Calculations on Na substituting for Si in 3C-carborundum (F-43m) (neutral, 3 unpaired electrons) with PBEsol (partly with r2SCAN force constants) + T-matrix and Boltzmann transport (remark: the same calculation in r2SCAN missed its lab check; leaves out scattering by the defect's spin or reorientation; may not be converged in the phonon mesh; the change in the bonds probably reaches beyond the atoms calculated; rough, as it's largely extrapolated to long waves; from a small supercell, whose images affect the defect strongly) yield a lattice thermal conductivity at 300 K (1e21 defects/cm³) of 77.0 W/(m K).